Computed values

With LDA, we obtain for Al-substituted BaTiO3 perovskite (2 Al replacing Ti, 1 O vacancy, 8-f.u. cell) (most stable configuration found, fully relaxed, P4mm symmetry, pseudocubic a ≤ b ≤ c) (remark: the same calculation in r2SCAN+rVV10 missed its lab check; the cell is polar, so this may be a frozen ferroelectric's response) a soft-mode frequency along the a axis of 135 1/cm, a soft TO mode frequency for E ∥ b of 135 1/cm, a soft TO mode frequency for E ∥ c of 177 1/cm, a relative contribution of the soft mode to the lattice dielectric constant along a of 0.67, a soft-mode fraction of the ionic dielectric constant along b of 0.67 and a c-axis soft-mode contribution normalized to the c-axis ionic dielectric constant of 0.30.
With RPBE-D3//r²SCAN+rVV10, we obtain for atomic S on the H-terminated Si(111) surface, with every outermost Si atom capped by one H (at an adsorbate coverage of 0.87 per square nanometre) (remark: not checked against measurements; at best metastable, as a reacted form is lower in r2SCAN+rVV10; a bond of the surface opens) an E_ads (negative for stable adsorption) of -2.80 eV.
With RPBE//r²SCAN+rVV10, we obtain for the reaction N-H* + Sn(NMe2)4 → N-Sn(NMe2)3* + HNMe2 (first ligand exchange) on (0001) surface of β-Si3N4 covered by 6.0 NH2 and 6.0 NH per nm² (slab model with a 1.50 nm² lateral cell) (remark: r2SCAN+rVV10 missed its lab check on barriers; a higher saddle may lie on the way) an E_a from the adsorbed state of 1.66 eV, a transition-state energy relative to the separated reactants of 2.13 eV and a reverse barrier from the adsorbed products of 0.25 eV.
Calculations on the etch step (*O)SiF3 + HF(g) + H2O(g) → *OH + H2O(g) + SiF4(g) (HF breaking the last Si-O back bond, with H2O as the proton's relay; once the site has reacted with 1 HF) on α-quartz SiO2(0001) with 9.7 F per nm² (1.44 nm² cell) with rev-vdW-DF2//r²SCAN+rVV10 (remark: r2SCAN+rVV10 missed its lab check on barriers; a higher saddle may lie on the way; the saddle covers only a later part of the step; the saddle covers only part of the step) yield a reverse barrier from the adsorbed products of 1.45 eV.